crystal; case; method; remark; Sb 3d core-level shift with respect to Sb_Sn in the +1 charge state [eV]
rutile tin dioxide; defect pair of an indium substitutional on tin and an antimony substitutional on tin, charge 0, atom: Sb with 6 O at 1.96 to 2.01 Å, part of the defect; PBEsol ΔSCF on r2SCAN geometries; such values missed their lab check, which had only other elements; -0.48